First-principles data

crystal & case & theory & remark & desorption energy of the etch product [eV] \\
\hline
sixfold-coordinated site on the α-AlF$_3$ (01$\bar{1}$2) surface & reaction AlH* + 2 F* → Al vacancy + AlHF2(g) at a top Al atom (originally bonded to 6 F), 1.92 nm² supercell & RPBE//r2SCAN+rVV10 & not checked against measurements & 3.08 \\
bixbyite-structure In$_2$O$_3$(111) fluorinated to 3.4 F per nm² & reaction In(dmae)2* + F* → In vacancy + InF(dmae)2(g) (dmae = 2-dimethylaminoethoxide) at a top In atom (originally bonded to 3 O and 3 F), 1.78 nm² supercell & HSE06-D3(BJ)//r2SCAN+rVV10 & not checked against measurements; a state may be metastable; crowded by its periodic images & 5.93 \\
fluorinated rutile SnO2(110), with 9.3 F per nm² & reaction Sn(THF)* + 4 F* → Sn vacancy + SnF4(THF)(g) at a top Sn atom (originally bonded to 5 O and 1 F), 1.29 nm² cell & rev-vdW-DF2//r2SCAN+rVV10 & not checked against measurements; a state may be metastable; sensitive to the slab's thickness & 3.09 \\
β-ZrF$_4$(100) with one added ZrF$_4$ unit & reaction Zr(PEt3)* + 4 F* → ZrF4(PEt3)(g) at the added Zr atom (originally bonded to 6 F), 1.54 nm² supercell & r2SCAN+rVV10 & not checked against measurements; a state may be metastable & 2.65 \\
fluorinated ($\bar{1}$11) surface of monoclinic HfO$_2$ with 18.3 F atoms per nm² & reaction Hf(SCH3)4* → Hf vacancy + Hf(SCH3)4(g) at a top Hf atom (originally bonded to 6 F; already out on the surface, 6.3 Å from its lattice site), rebuilt surface, 1.31 nm² simulation cell & r2SCAN+rVV10 & not checked against measurements; includes a rearrangement of the surface; the surface has many rebuilt forms, and lower ones may exist; the surface is metastable, as it has a lower form & 3.75 \\
β-ZrF$_4$ ($\bar{1}$11) surface & reaction ZrH4* → Zr vacancy + ZrH4(g) at a top Zr atom (originally bonded to 6 F), 1.80 nm² supercell & RPBE//r2SCAN+rVV10 & not checked against measurements & 3.07 \\
fivefold site of GaF$_3$(01$\bar{1}$2) & reaction Ga(OH)* + 2 F* → Ga vacancy + GaF2(OH)(g) at a top Ga atom (originally bonded to 5 F), 2.01 nm² supercell & HSE06-D3(BJ)//r2SCAN+rVV10 & not checked against measurements & 4.71 \\
F-terminated α-Al$_2$O$_3$(0001) (15.3 F/nm²) & reaction Al(SCH3)2* + F* → Al vacancy + AlF(SCH3)2(g) at a top Al atom (originally bonded to 3 O and 3 F), 1.37 nm² supercell & RPBE//r2SCAN+rVV10 & not checked against measurements; a state may be metastable & -0.47 \\